| Compound | Case | Theory | Smallest Hf bond length, lower-energy domain [Å] | Bader charge of Hf in its preferred domain [e] |
|---|---|---|---|---|
| Ga-site Mg paired with Ga-site Hf at the (21-30) 180° domain boundary in GaN (wurtzite) | an IDB* with a kink every 2½ cells, whose step moves those kinks, charge 0, defect at (0.333, 0.667, 0) and (-0.667, -0.333, 0) of the non-polar parent's cell, one defect per 87 Å² of wall | r2SCAN+rVV10 | 1.99 | 2.33 |